DFT results

Task: estimate the HSE06 hybrid DFT result for orthorhombic Ca₃Ga₂P₄ (calcium gallium phosphide) in Pnnm.
Answer: electronic permittivity 8.34, refractive index 2.89, birefringence 0.141, reflectance below the gap 0.236 and electronic polarisability 33.7 Å³ per formula unit

Q: What does r2SCAN and r2SCAN+rVV10 give for orthorhombic KHg(CN)₂I in Cmcm?
A: The electronic permittivity is 3.38, the ionic permittivity is 8.68, the refractive index is 1.84, the birefringence is 0.151, the reflectance below the gap is 0.087 and the electronic polarisability is 17.7 Å³ per formula unit.

Q: What does r2SCAN+U+rVV10 and PBEsol+U give for orthorhombic Rb₃Ti₂Br₉ (rubidium titanium bromide) in Cmc2₁ (remark: has imaginary modes)?
A: The electronic permittivity is 3.59, the ionic permittivity is 4.53, the refractive index is 1.89, the birefringence is 0.060, the reflectance below the gap is 0.095 and the electronic polarisability is 48.9 Å³ per formula unit.

Task: estimate the HSE06 hybrid DFT result for triclinic P₂TeO₇ in P1̄.
Answer: electronic permittivity 3.03, refractive index 1.74, birefringence 0.157, reflectance below the gap 0.073 and electronic polarisability 13.1 Å³ per formula unit

Q: What does r2SCAN and HSE06 give for monoclinic Ag₂V₂O₇ (silver vanadium oxide) in C2/m?
A: The electronic permittivity is 5.71, the ionic permittivity is 6.60, the refractive index is 2.39, the birefringence is 0.792, the reflectance below the gap is 0.168 and the electronic polarisability is 23.6 Å³ per formula unit.

Q: What does HSE06 hybrid DFT give for Na5TbMo4O16 in I41/a?
A: The electronic permittivity is 3.02, the refractive index is 1.74, the birefringence is 0.015, the reflectance below the gap is 0.073 and the electronic polarisability is 35.3 Å³ per formula unit.

Q: What does r2SCAN meta-GGA give for WO3 in P-421m (remark: has imaginary modes)?
A: The electronic permittivity is 5.17, the refractive index is 2.27, the birefringence is 0.195, the reflectance below the gap is 0.151, the electronic polarisability is 7.74 Å³ per formula unit and the highest polar longitudinal frequency is 1060 cm-1.
In experiments on WO3 (P21/c), the electronic permittivity is 5 (300 K), the refractive index is 2.5 (single crystal, 298 K, mean of principal indices, modified Chaulnes method) and the size of the birefringence is 0.42 (single crystal, 298 K, maximum birefringence, modified Chaulnes method).

Task: estimate the HSE06 hybrid DFT result for orthorhombic CsK₂AuO₂ (cesium potassium gold oxide) in Pnma.
Answer: electronic permittivity 3.24, refractive index 1.80, birefringence 0.102, reflectance below the gap 0.082 and electronic polarisability 14.6 Å³ per formula unit